First-principles data

| Compound | Case | Method | Remark | Anisotropic ¹⁸⁷Re hyperfine constant b (A∥ = a + 2b) [MHz] |
|---|---|---|---|---|
| zinc blende SiGe | Re replacing Si, an ordered alloy, charge +1, spin 1, about Td symmetry, nucleus: Re with 4 Ge at 2.46 Å, part of the defect and with the most spin | r²SCAN on HSE06 geometries | transition-metal guests' couplings missed their lab check; the orbital term is left out, and may be large | 0.00 |